Simulation summary

At the HSE06 ΔSCF on r²SCAN geometries level, an In atom (neighbours O at 2.10, 2.13, 2.18, 2.34 and 2.46 Å; H at 1.92 Å; nearest metal In at 3.07 Å; 1.92 Å from the defect) at an O vacancy holding two H (charge +2; as one H on metal and a hydroxyl; the missing O was bonded to 2 In and 2 Zn; nearest metals In at 2.2 Å, In at 2.6 Å, Zn at 2.7 Å, Zn at 3.0 Å and In at 3.8 Å) in amorphous 2:1:2 indium-gallium-zinc oxide (remark: not checked against measurements; a learned potential made the glass; the structure isn't a minimum in HSE06; without the cell's charged background, about 0.2 eV higher per unit of positive charge) shows an In 3d BE shift vs. mean In BE of the defect-free film of 0.17 eV.

According to r²SCAN ΔSCF, an In atom (with a share of the trapped electrons; neighbours O at 1.99, 2.20 and 2.21 Å; nearest metal Zn at 2.53 Å; 4.02 Å from the defect) at interstitial H (charge -1; as a hydroxyl; nearest metals Zn at 2.1 Å, Ga at 2.3 Å, Ga at 2.5 Å, In at 2.9 Å and In at 3.2 Å) in a-InGaZnO₄ obtained at a quenching rate of 270 K ps⁻¹ (remark: not checked against measurements; a learned potential made the glass; metals trap two of the electrons, and in HSE06 such forms are almost never as stable as charge +1; includes a lasting rearrangement of the glass; without the cell's charged background, about 0.2 eV higher per unit of positive charge) has an In 3d BE shift vs. mean In BE of the defect-free film of -0.06 eV.

According to r²SCAN ΔSCF, an In atom (with a share of the trapped electrons; neighbours O at 2.11, 2.13, 2.21 and 2.25 Å; nearest metal Zn at 2.74 Å; 2.8 Å from the defect) at interstitial H (charge -1; as a hydroxyl; nearest metals Zn at 2.3 Å, Ga at 2.5 Å, Zn at 2.6 Å, In at 2.8 Å and Zn at 2.9 Å) in amorphous 4:2:3 indium-gallium-zinc oxide (remark: not checked against measurements; a learned potential made the glass; it may ionize in a larger cell; metals trap two of the electrons, and in HSE06 such forms are almost never as stable as charge +1; includes a lasting rearrangement of the glass; without the cell's charged background, about 0.2 eV higher per unit of positive charge) has an In 3d BE shift vs. mean In BE of the defect-free film of -0.98 eV.

According to r²SCAN ΔSCF, an In atom (with a share of the trapped electrons; neighbours O at 2.13, 2.19, 2.28 and 2.61 Å; nearest metal In at 3.04 Å; 1.51 Å from the defect) at an O vacancy (charge 0; the missing O was bonded to 3 In; nearest metals In at 1.5 Å, In at 1.8 Å, In at 3.0 Å, In at 3.6 Å and In at 3.7 Å) in amorphous In₂O₃ (remark: not checked against measurements; a learned potential made the glass) has an In 3d BE shift vs. mean In BE of the defect-free film of -0.12 eV.

According to LAK ΔSCF on r²SCAN geometries, an In atom (with a share of the trapped electrons; neighbours O at 2.30, 2.31, 2.53 and 2.61 Å; nearest metal In at 2.99 Å; 3.05 Å from the defect) at interstitial H (charge -1; as a hydroxyl; nearest metals Ga at 2.4 Å, In at 2.4 Å, Zn at 2.5 Å, Zn at 2.7 Å and In at 3.1 Å) in amorphous 2:2:1 indium-gallium-zinc oxide (remark: not checked against measurements; a learned potential made the glass; metals trap two of the electrons, and in HSE06 such forms are almost never as stable as charge +1; includes a lasting rearrangement of the glass; without the cell's charged background, about 0.2 eV higher per unit of positive charge) has an In 3d BE shift vs. mean In BE of the defect-free film of 0.05 eV.

At the r²SCAN ΔSCF level, a metal with a share of the trapped electrons at interstitial H (charge -1; with two electrons trapped on metals) in a-InZnO (In:Zn = 2:1) (remark: not checked against measurements; a learned potential made the glass; without the cell's charged background, about 0.2 eV higher per unit of positive charge; most sites may ionize in a larger cell; some sites aren't minima in HSE06; most sites include a lasting rearrangement of the glass; most sites are probably less stable than at charge +1) shows an In 3d core-level shift (CLS) averaged over 13 In sites and referenced to the mean In binding energy in the defect-free film of -0.36 eV, a ΔEB(In 3d) relative to the In average in the defect-free film (minimum of 13 In sites) of -0.71 eV, an In 3d chemical shift with respect to the average In 3d binding energy in the defect-free film, highest of 13 sites where that atom is indium of -0.01 eV, an In 3d core-level shift (CLS) averaged over the 3 sites with 3 O as bonded neighbours and referenced to the mean In binding energy in the defect-free film of -0.09 eV, an In 3d core-level shift (CLS) averaged over the 6 sites with 4 O as bonded neighbours and referenced to the mean In binding energy in the defect-free film of -0.43 eV and an In 3d core-level shift (CLS) averaged over the 4 sites with 5 O as bonded neighbours and referenced to the mean In binding energy in the defect-free film of -0.46 eV.

At the LAK ΔSCF on r²SCAN geometries level, an In atom (with a share of the trapped electrons; neighbours O at 2.09, 2.15, 2.38 and 2.54 Å; nearest metal Zn at 2.61 Å; 3.06 Å from the defect) at interstitial H (charge -1; as a hydroxyl; nearest metals In at 2.7 Å, In at 2.7 Å, In at 2.9 Å, In at 3.1 Å and Zn at 3.1 Å) in a-InZnO (In:Zn = 1:1) (remark: not checked against measurements; a learned potential made the glass; it may ionize in a larger cell; metals trap two of the electrons, and in HSE06 such forms are almost never as stable as charge +1; includes a lasting rearrangement of the glass; without the cell's charged background, about 0.2 eV higher per unit of positive charge) shows an In 3d BE shift vs. mean In BE of the defect-free film of -0.40 eV.

At the HSE06 ΔSCF on r²SCAN geometries level, an In atom (with a share of the trapped electrons; neighbours O at 2.15, 2.17, 2.27, 2.36 and 2.53 Å; nearest metal In at 2.90 Å; 3.18 Å from the defect) at interstitial H (charge -1; as a hydroxyl; nearest metals Zn at 2.2 Å, Zn at 2.7 Å, In at 2.7 Å, Zn at 2.7 Å and Zn at 2.8 Å) in amorphous 1:1:4 indium-gallium-zinc oxide (remark: not checked against measurements; a learned potential made the glass; it may ionize in a larger cell; metals trap two of the electrons, and in HSE06 such forms are almost never as stable as charge +1; without the cell's charged background, about 0.2 eV higher per unit of positive charge) shows an In 3d BE shift vs. mean In BE of the defect-free film of -0.67 eV.

According to LAK ΔSCF on r²SCAN geometries, an In atom (with a share of the trapped electrons; neighbours O at 2.11, 2.13 and 2.25 Å; nearest metal Zn at 2.76 Å; 2.4 Å from the defect) at interstitial H (charge -1; as a hydroxyl; nearest metals Zn at 2.2 Å, In at 2.4 Å, In at 2.6 Å, In at 2.7 Å and Ga at 3.0 Å) in amorphous 3:1:2 indium-gallium-zinc oxide (remark: not checked against measurements; a learned potential made the glass; metals trap two of the electrons, and in HSE06 such forms are almost never as stable as charge +1; without the cell's charged background, about 0.2 eV higher per unit of positive charge) has an In 3d BE shift vs. mean In BE of the defect-free film of -0.63 eV.

According to HSE06 ΔSCF on r²SCAN geometries, an In atom (neighbours O at 2.08, 2.11, 2.14, 2.14 and 2.20 Å; nearest metal In at 3.15 Å; 2.43 Å from the defect) at an O vacancy (charge +2; the missing O was bonded to 4 In; nearest metals In at 2.3 Å, In at 2.4 Å, In at 2.4 Å, In at 2.8 Å and In at 3.4 Å) in amorphous 10:1:1 indium-gallium-zinc oxide (remark: not checked against measurements; a learned potential made the glass; without the cell's charged background, about 0.2 eV higher per unit of positive charge) has an In 3d BE shift vs. mean In BE of the defect-free film of 0.35 eV.

According to HSE06 ΔSCF on r²SCAN geometries, an In atom (with a share of the trapped electrons; neighbours O at 2.09, 2.12 and 2.24 Å; nearest metal In at 2.98 Å; 1.62 Å from the defect) at an O vacancy (charge 0; the missing O was bonded to 2 In, 1 Ga and 1 Zn; nearest metals In at 1.6 Å, In at 2.0 Å, Zn at 2.5 Å, Ga at 2.8 Å and Zn at 3.6 Å) in amorphous 5:1:3 indium-gallium-zinc oxide (remark: not checked against measurements; a learned potential made the glass) has an In 3d BE shift vs. mean In BE of the defect-free film of -0.62 eV.

According to HSE06 ΔSCF on r²SCAN geometries, Ge on P's site in zinc-blende InP (F-43m) (charge -1, atom: In with 1 Ge at 2.55 Å and 3 P at 2.58 Å, 2.5 Å from the defect) (remark: such values missed their lab check, which had only other elements; one k-point can split like atoms by about 0.3 eV) has a binding-energy shift of the In 3d photoemission peak from its position in the defect-free material of -0.63 eV.